r2SCAN-D4//ωB97X-D3(BJ) gives the gas-phase dissociative ionization e⁻ + NbCl5(AsH3) → NbCl5 + AsH3⁺ + 2 e⁻ (remark: not checked against measurements) a thermochemical reaction threshold ΔE(0 K) of 10.07 eV. PBE0-D3(BJ)/SMD//B3LYP-D4 gives acid hydrolysis of the Si–N bond in the silicon nitride cluster model SiF$_3$-NHSiH$_3$ by H$_3$O⁺ in aqueous solution (explicit solvation by 3 further H2O, 1 mol dm⁻³ etchant, by an associative mechanism) (remark: this method missed its lab check; probably too high, as the hydronium must stay beside the bond) a complexation free energy at 25 °C (reactant complex minus separated reactants) of 33.1 kJ mol⁻¹, a free energy of the Si–O bond-forming transition state TS1 relative to the isolated reactants at 25 °C of 54.7 kJ mol⁻¹, a ΔG of the first intermediate (adduct) vs. separated reactants at 25 °C of 46.0 kJ mol⁻¹, a free energy of the second transition state (2 hydrogen transfers) with respect to the isolated reactants at 25 °C of 45.9 kJ mol⁻¹ and a G$_{rel}$ of the product complex (25 °C, reference: infinitely separated reactants) of -22.7 kJ mol⁻¹.